First-principles data

* Rb2ZrCl2I4 (space group C2/m), (001) surface, 19.2 Å film: MS0 (remark: doubtful: it includes the strain energy of another functional's geometry) surface energy 0.1 J/m²
* Sc2CoGa (space group Fm-3m): DFT (r2SCAN) (remark: not the ground state; doubtful: it includes the strain energy of another functional's geometry) energy of formation -0.5 eV per atom
* Nb2Fe3Al (space group P6_3/mmc): DFT (PBEsol) net moment 0.7 μB per atom
* YScZnIn (space group F-43m): DFT (PBEsol) bulk modulus 72 GPa
* In3Te4 (space group R-3m): DFT (LDA) density of states within about 0.4 eV of the Fermi level 0.279 states/eV per atom
* Sr6Rh2Ag (space group P-31m): DFT (PBEsol) (remark: without LO-TO splitting) top optical phonon 136 cm⁻¹
* NiAl (space group I4_1/amd), Zn substitutional on Al (Zn_Al), site fraction 1/18: hybrid DFT (HSE06) density of states within about 0.4 eV of the Fermi level 0.190 states/eV per atom
* SrZnBiH (space group P3m1), (11-20) slab, 6.7 Å thick layer: HSE12 ionization potential 4.6 eV